Computed values

PdN2O2F4 (space group Cmce) by DFT (r2SCAN) => average volume per atom 14.9 Å^3/atom
CsKSe (space group Pnma) by DFT (r2SCAN) => ρ 3.58 g/cm3, ΔE vs. competing phases -25 meV atom⁻¹, cohesive energy of the solid 2.67 eV atom⁻¹
BaMgTiTe4 (space group I-4, no. 82) by DFT (r2SCAN) => shear modulus G 10 GPa, Young's modulus of elasticity 25 GPa
Zn2BeO3 (space group P21/c) by DFT (r2SCAN) => formation energy per atom -2.02 eV atom⁻¹
Ta2Mn3Co (space group R-3m, no. 166) by DFT (r2SCAN) => formation energy per atom -0.11 eV atom⁻¹
Co4Pd5 (space group I4/mmm, no. 139) by DFT (r2SCAN) => maximum on-site magnetic moment 2.19 μB, saturation magnetic polarisation Js 0.93 T, absolute DOS spin polarization at EF 63 %, energetic preference for ferromagnetism over the lowest-lying alternative ordering 100 meV per magnetic atom
Sm2Au9Al14 (space group I4/mmm, no. 139) by DFT (r2SCAN) => formation energy per atom -0.61 eV atom⁻¹
Sc2Be3SiC4 (space group P-3m1, no. 164) by hybrid DFT (HSE06) => theoretical minimum direct energy gap 0.44 eV
O1-NiO2 (space group P-3m1, no. 164) by r2SCAN+U+rVV10 => formation energy per atom -0.67 eV atom⁻¹
K3Tl2Sn4 (space group Immm, no. 71) by DFT (r2SCAN) => formation energy per atom -0.22 eV atom⁻¹
(131)-oriented ThC surface (space group C2/m, no. 12) by DFT (r2SCAN) => surface formation energy 0.99 J/m2
(001)-oriented LiTlBr4 surface (space group P21/c, no. 14) by r2SCAN+rVV10 => surface formation energy 0.15 J/m2